First-principles data

amorphous InGaZnO₄ (a-InGaZnO₄), O atom (bonded to 4 Zn at 1.93 to 2.12 Å), sample 8, generated by quenching, no defect introduced
functional: r2SCAN with semicore states
remark: such values missed their lab check; a learned potential made the glass
quadrupole coupling C_Q of ¹⁷O: 3.40 MHz